{"compound": "OH-terminated α-cristobalite SiO2(101) (4.9 single silanols/nm²)", "system": "etch step (*NH)2(*O)SiF + HF(g) + NH3(g) → (*NH)(*O)SiF2···*NH2 + NH3(g) (HF adding across the Si-N back bond, with NH3 as the proton's relay; NH in place of two of the site's O neighbours), 1.63 nm² cell", "method": "RPBE//r2SCAN+rVV10", "remark": "r2SCAN+rVV10 missed its lab check on barriers; a higher saddle may lie on the way; the saddle covers only a later part of the step", "activation energy from the adsorbed state [eV]": 0.68, "apparent activation barrier relative to the separated reactants [eV]": -0.16, "overall barrier including desorption (largest rise from any state to a later one) [eV]": 0.86}
{"compound": "β-Si3N4(0001) with 6.0 NH2 and 6.0 NH per nm²", "system": "reaction Si-N-H* + Ti(NMe2)4 → Si-N-Ti(NMe2)3* + HNMe2 (next cycle's ligand exchange; following N-H* + SiCl4 → N-SiCl3* + HCl and then N-SiCl3* + NH3 → N-SiCl2(NH2)* + HCl and then N-SiCl2(NH2)* + NH3 → N-SiCl(NH2)2* + HCl and then N-SiCl(NH2)2* + NH3 → N-Si(NH2)3* + HCl; the grafted Si is bonded to one NH of the surface), 1.50 nm² cell", "method": "HSE06-D3(BJ)//r2SCAN+rVV10", "remark": "r2SCAN+rVV10 missed its lab check on barriers", "activation energy from the adsorbed state [eV]": 0.72, "transition state energy ETS referenced to the non-interacting reactants [eV]": -0.05, "reverse activation barrier Ea,r with respect to the adsorbed products [eV]": 0.31}
{"compound": "Ge(111) with a single hydrogen atom chemisorbed on each first-layer germanium atom", "system": "etch step (*Ge)GeH2Cl + H2O(g) → *GeH + GeH2Cl(OH)(g) (H2O breaking the last Ge-Ge back bond), 1.25 nm² cell", "method": "HSE06-D3(BJ)//r2SCAN+rVV10 with a CCSD(T) cluster correction", "remark": "r2SCAN+rVV10 missed its lab check on barriers", "activation energy from the adsorbed state [eV]": 1.85, "transition state energy ETS referenced to the free reactants [eV]": 1.65, "reverse activation barrier with respect to the adsorbed final state [eV]": 1.40}
{"compound": "bromine-passivated Si(100)-2×1 surface with one bromine atom on each dimer atom", "system": "etch step (*Si)2(*SiBr)SiBr + H2O(g) → (*Si)2SiBr(OH) + *SiHBr (H2O breaking the Si-Si dimer bond), 1.18 nm² cell", "method": "rev-vdW-DF2//r2SCAN+rVV10", "remark": "r2SCAN+rVV10 missed its lab check on barriers", "activation energy from the adsorbed state [eV]": 1.76, "overall reaction barrier, taken as the greatest climb from any state to one after it [eV]": 1.76}
{"compound": "uncovered monoclinic ZrO2 (001)", "system": "etch step *OH + *OH → *O + H2O(g) (H2O forming from OH and a neighbouring OH; once the site has reacted with 2 HBr), 1.07 nm² cell", "method": "r2SCAN+rVV10", "remark": "not checked against measurements; a higher saddle may lie on the way; the initial surface may have a lower form; the saddle covers only a later part of the step; the surface is metastable, as it has a lower form", "barrier height measured from the initial state of the reaction path [eV]": 0.24, "overall barrier including desorption (largest rise from any state to a later one) [eV]": 1.53}
{"compound": "uncovered monoclinic HfO2(-111)", "system": "reaction GaEt3 → GaEt2* + Et* (dissociative adsorption), 1.31 nm² cell", "method": "RPBE//r2SCAN+rVV10", "remark": "r2SCAN+rVV10 missed its lab check on barriers; a lower path may exist", "activation energy from the adsorbed state [eV]": 0.40, "relative energy of the transition state (zero = separated reactants) [eV]": 0.63, "ΔE‡_rev [eV]": 0.11, "effective energy barrier (largest climb from any state to any later state on the path) [eV]": 0.63}
{"compound": "H-covered Si(001)-2×1", "system": "reaction GeH3(g) + H* → GeH4(g) (abstraction by a radical) at a surface Ge atom next to Si, 2.36 nm² cell", "method": "HSE06-D3(BJ)//r2SCAN+rVV10 with a CCSD(T) cluster correction", "remark": "r2SCAN+rVV10 missed its lab check on barriers; a barrierless path may exist", "activation energy from the adsorbed state [eV]": 0.09, "transition state energy ETS referenced to the non-interacting reactants [eV]": -0.21, "reverse activation barrier Ea,r with respect to the adsorbed products [eV]": 0.54, "overall energy barrier including desorption (largest rise from any state to a subsequent one) [eV]": 0.20}
{"compound": "β-ZrF4(100) with one added ZrF4 unit", "system": "ligand transfer F* + Si(CH3)4 → CH3* + SiF(CH3)3, which hands CH3 to the added Zr atom (originally bonded to 6 F), 1.54 nm² cell", "method": "rev-vdW-DF2//r2SCAN+rVV10", "remark": "r2SCAN+rVV10 missed its lab check on barriers; a lower path may exist", "activation energy from the adsorbed state [eV]": 1.47, "apparent activation barrier relative to the separated reactants [eV]": 1.19, "reverse barrier height referenced to the adsorbed products [eV]": 1.13, "overall barrier including desorption (largest rise from any state to a later one) [eV]": 1.47}
{"compound": "hydroxylated h-La2O3(0001) with 10.0 OH/nm²", "system": "reaction O-H* + O-AlMe2* → (O)2AlMe* + CH4 (later ligand exchange; following O-H* + AlMe3 → O-AlMe2* + CH4; the grafted Al is bonded to one O and one OH of the surface), 1.20 nm² cell", "method": "ωB97M-V//r2SCAN+rVV10", "remark": "r2SCAN+rVV10 missed its lab check on barriers; may be largely strain; other bonds change too", "ΔE‡ [eV]": 1.27, "Eb,rev referenced to the adsorbed products [eV]": 1.20}
{"compound": "amorphous Si2N2O terminated with 1.7 NH2, 3.4 OH and 3.4 NH groups per nm²", "system": "etch step (*N)(*O)2SiF + HF(g) → (*O)2SiF2 + *NH (HF breaking the Si-N back bond), at the Si that starts bonded to F at 1.59, O at 1.62, O at 1.62 and N at 1.70 Å, whose 1.70 Å bond breaks, 1.18 nm² cell", "method": "rev-vdW-DF2//r2SCAN+rVV10", "remark": "r2SCAN+rVV10 missed its lab check on barriers; its edge-sharing tetrahedra may be unusually reactive; one patch of a glass that a learned potential made; one site of one small amorphous model; the surface is metastable, as it has a lower form", "activation energy from the adsorbed state [eV]": 1.46, "transition state energy ETS referenced to the free reactants [eV]": 0.67, "activation energy Ea of the reverse reaction from an intermediate [eV]": 1.39}
{"compound": "AlN(10-10), with one NH2 on each top Al and one H on each top N", "system": "reaction N-H* + AlHMe2 → N-AlMe2* + H2 (first ligand exchange), 0.93 nm² cell", "method": "r2SCAN+rVV10", "remark": "this method missed its lab check on barriers", "activation energy from the adsorbed state [eV]": 0.83, "relative energy of the transition state (zero = separated reactants) [eV]": -0.90, "ΔE‡_rev (referenced to an intermediate) [eV]": 0.18}
{"compound": "bare TiN(100)", "system": "etch step O2(g) → 2 O (each on 1 Ti) (O2 breaking its O-O bond), 1.16 nm² cell", "method": "r2SCAN+rVV10", "remark": "not checked against measurements", "activation energy from the adsorbed state [eV]": 0.23, "apparent activation barrier relative to the separated reactants [eV]": -2.98, "activation barrier in the reverse direction [eV]": 3.18}
{"compound": "bare amorphous InGaZnO4", "system": "etch step (*Br)(*O)2ZnBr → the surface without it + ZnBr2(g) (ZnBr2 leaving; once the site has reacted with 2 HBr), at the Zn that starts bonded to O at 1.92, O at 2.03, Br at 2.33 and Br at 2.63 Å, whose 1.92 Å bond breaks, whose 2.03 Å bond breaks, 1.16 nm² cell", "method": "r2SCAN+rVV10", "remark": "not checked against measurements; a higher saddle may lie on the way; it's only for a move to another site; one patch of a glass that a learned potential made; other bonds change too; the saddle covers only part of the step; the saddle may be that of another motion", "E_act [eV]": 0.96, "reverse activation barrier with respect to the adsorbed final state [eV]": 0.35, "overall energy barrier (largest increase from any state to a subsequent one, including desorption) [eV]": 2.26}
{"compound": "monolayer WSe2", "system": "etch step O3(g) → O (on 1 Se) + O2 (near the surface, with no covalent bond to it) (O3 breaking its O-O bond), 1.51 nm² cell", "method": "r2SCAN+rVV10", "remark": "not checked against measurements; a spin crossing wasn't calculated", "activation energy from the adsorbed state [eV]": 0.70, "apparent activation barrier relative to the separated reactants [eV]": 0.36, "overall activation barrier (maximum energy increase from any state to a subsequent one) [eV]": 0.70}
{"compound": "Ta(110) surface, no adsorbates or surface termination groups", "system": "reaction AlMe3 → AlMe2* + Me* (dissociative adsorption), 1.23 nm² cell", "method": "rev-vdW-DF2//r2SCAN+rVV10", "remark": "r2SCAN+rVV10 missed its lab check on barriers; a barrierless path may exist; a lower path may exist", "activation energy from the adsorbed state [eV]": 0.19, "relative energy of the transition state (zero = separated reactants) [eV]": -1.54, "ΔE‡_rev [eV]": 0.86}
{"compound": "InN (10-10) surface, otherwise clean", "system": "reaction CH3* + H* → CH2* + H2(g) (elimination from an adsorbed fragment; the group's H leaves with the other site's H, and its C atom bonds to that site) at two bonded surface atoms (In-CH3 and N-H), 1.61 nm² cell", "method": "rev-vdW-DF2//r2SCAN+rVV10", "remark": "not checked against measurements; other bonds change too", "ΔE‡ [eV]": 3.06, "ΔE‡_rev (referenced to an intermediate) [eV]": 1.85}
{"compound": "bare GaAs(111)B-(2×2)", "system": "reaction PH2C(CH3)3(g) → PHC(CH3)3* + H* (dissociative adsorption) at two atoms of one trimer (bare As and bare As), 1.66 nm² cell", "method": "HSE06-D3(BJ)//r2SCAN+rVV10", "remark": "r2SCAN+rVV10 missed its lab check on barriers", "activation energy from the adsorbed state [eV]": 2.43, "relative energy of the transition state (zero = separated reactants) [eV]": 1.80, "ΔE‡_rev [eV]": 2.05, "effective energy barrier (largest climb from any state to any later state on the path) [eV]": 2.43}
{"compound": "silicon-rich hydrogenated amorphous silicon nitride (SiN:H) with 13% H (modelled as Si52N56H16)", "system": "reaction Si-Si + NH3 → Si-NH2 + H-Si of one molecule with one Si-Si bond, mean over 3 typical bonds", "method": "r2SCAN+rVV10", "remark": "barely checked against measurements; the glass is a bond-switching model; probably about 0.2 eV too low, to judge by coupled cluster on molecules; many such bonds gave no path; at some sites a higher saddle may lie on the way; at some sites it includes the molecule's move from another atom, where it may react more easily", "energy barrier relative to the most stable pre-reaction complex at the bond [eV]": 2.02}
{"compound": "hydroxylated cubic bixbyite In2O3(111) with 3.4 bridging OH groups per nm²", "system": "reaction O-H* + InBr3 → O-InBr2* + HBr (first ligand exchange), 1.78 nm² cell", "method": "rev-vdW-DF2//r2SCAN+rVV10", "remark": "r2SCAN+rVV10 missed its lab check on barriers; the saddle may be that of another motion", "activation energy from the adsorbed state [eV]": 1.71, "relative energy of the transition state (zero = separated reactants) [eV]": -0.40, "ΔE‡_rev (referenced to an intermediate) [eV]": 0.30, "overall energy barrier including desorption (largest rise from any state to a later one) [eV]": 1.95}
{"compound": "non-crystalline Al2O3 with 7.2 F atoms per square nanometre", "system": "ligand transfer F* + HI → I* + HF, which hands I to a top Al atom (originally bonded to 2 O and 2 F), 1.11 nm² cell", "method": "HSE06-D3(BJ)//r2SCAN+rVV10", "remark": "r2SCAN+rVV10 missed its lab check on barriers; a lower path may exist; one patch of a glass that a learned potential made; the barrier may be largely the molecule's release from another site; the surface is metastable, as it has a lower form", "activation energy from the adsorbed state [eV]": 0.90, "apparent activation barrier relative to the separated reactants [eV]": 0.24, "reverse barrier height referenced to the adsorbed products [eV]": 0.25, "overall barrier including desorption (largest rise from any state to a later one) [eV]": 0.90}
{"compound": "bare InP(111)A(2×2) slab", "system": "reaction AsH2C(CH3)3(g) → AsHC(CH3)3* + H* (dissociative adsorption; AsHC(CH3)3 goes to the In atom and H to the P atom) at two bonded surface atoms (bare In and bare P), 1.80 nm² cell", "method": "r2SCAN+rVV10", "remark": "this method missed its lab check on barriers", "activation energy from the adsorbed state [eV]": 0.91, "relative energy of the transition state (zero = separated reactants) [eV]": 0.19, "ΔE‡_rev [eV]": 1.15}
{"compound": "NiAl(110) with a terrace Br coverage of 4.3 nm⁻²", "system": "etch step *NiBr + *Br → NiBr2(g) (the Ni is an adatom, and takes Br from the terrace), 0.92 nm² cell", "method": "r2SCAN+rVV10", "remark": "not checked against measurements; a structure isn't fully relaxed", "kinetic barrier [eV]": 0.16, "reverse barrier height referenced to the adsorbed products [eV]": 0.09}